Simulation summary

Formula & Symmetry & System & Theory & Remark & Log10 of the solubility in O atoms per host atom (100 °C) & Log10 of the solubility in O atoms per host atom (400 °C) & Log10 of the solubility in O atoms per host atom (800 °C) \\
\hline
Re & P63/mmc & O trapped at a vacancy, vacancies in equilibrium, under 1 bar of O2, if no compound forms & r²SCAN+rVV10 on rescaled r²SCAN geometries & not checked against measurements & -20.1 & -13.2 & -9.9 \\